Simulation summary

ZrVO4 in P2/c; PBEsol+DMFT; largest local d moment surviving at long times in the paramagnet 0.978 μ_B; largest instantaneous d-shell magnetic moment 1.538 μ_B
Ta3TiCu6Ga2 in Cm; PBEsol+DMFT; largest local d moment surviving at long times in the paramagnet 0.384 μ_B; largest instantaneous d-shell magnetic moment 1.678 μ_B; ratio of the quasiparticle effective mass to the band mass 1.084